Computed values

interstitial C near the interface of SiO$_{2}$ with the polar 4H-SiC faces, (0001) and (000-1), 0.9 Å into the amorphous SiO2 from interface 1, the Si face, (0001), of 4H-SiC against SiO2, bonded to 1 C + 1 O + 1 Si at charge +2, bonded to 1 C + 2 Si at charge -2 | HSE06 (remark: one site in one model; the defect moves or rebonds away from this site; this method missed its lab check; includes rebonding) | vertical +1 → 0 trap level referenced to the VBM of 4H-SiC 2.34 eV | Franck-Condon shift in the final state of the +1 → 0 charge transition 0.73 eV | total mass-weighted displacement, +1/0 8.6 amu^½ Å
one excess Tl atom in hydrogenated a-SiN at 20 at.% H, charge state +1, averaged over cells | r2SCAN (remark: not checked against measurements; the glass is a bond-switching model; the guest binds to a flaw of the glass in some cells) | barrier to diffuse 10 Å from its lowest-energy site 2.70 eV